Eu₂H₂O (space group P3̄m1)
functional: r²SCAN
E_form: -1.58 eV/atom

zincblende ZnS
functional: r²SCAN
net magnetization: 0.00 Bohr magnetons per atom

beta-Ga2O3 (space group C2/m), start: r²SCAN
functional: GW (G0W0@r²SCAN)
calculated E_gap: 4.88 eV
measured: band gap 4.8 eV

POF₃ (space group P3̄m1)
functional: r²SCAN+rVV10
solid's zero-point energy above the free molecule's: 3.2 kJ/mol
entropy of sublimation at 150 K and 1 bar: 177 J/(K mol)

Ga₄As₃P (space group P4̄3m)
functional: r²SCAN
conduction-band density of states effective mass: 0.07 m_0
hole density-of-states effective mass: 1.26 m_0
εs: 12.9

perovskite-type RbNbO₃ (space group Amm2)
functional: HSE06
lattice parameter of the cubic structure calculated with HSE06: 4.023 Å
HSE06 frequency of the softest polar mode: -304 cm⁻¹, negative if imaginary
maximum ferroelectric well depth (HSE06): 170 meV per formula unit
HSE06 polarisation at the bottom of the potential well: 79.3 μC/cm2
dynamical charge of the polar mode calculated with the HSE06 hybrid functional: 11.97 e

zinc-blende GaP (space group F-43m)
functional: r²SCAN
calculated smallest direct band-gap energy Eg,dir: 2.36 eV
measured: smallest direct gap 2.9 eV

MgZnS2 (space group P-4m2)
functional: r²SCAN
mean atomic volume: 21.1 Å^3/atom

KPdF3 (space group Pm-3m)
functional: r²SCAN
calculated E_gap: 1.84 eV

In₂GaP₃ (space group Imm2)
functional: r²SCAN
calculated density: 4.56 g/cm3
formation energy ΔEcp relative to the most competing phases: 16 meV/atom
cohesive energy Ec: 3.38 eV/atom

Mg₃ZnO₄ (space group I4/mmm)
functional: HSE06's form
Fock exchange fraction αK from the generalised Koopmans condition: 41.5 %
level of the hole's orbital when empty less that when filled, in HSE06: -1.05 eV

cubic perovskite LiEuH₃, low: 30, high: 60, field: 5
functional: UppASD
average −ΔSM (30–60 K, μ₀ΔH = 5 T): 13.7 J/(kg K)
−ΔSM^max (μ_0ΔH = 5 T): 22.3 J/(kg K)
Monte Carlo estimate of the magnetic ordering temperature TC: 59 K
measured: Curie temperature 37 K (cubic perovskite)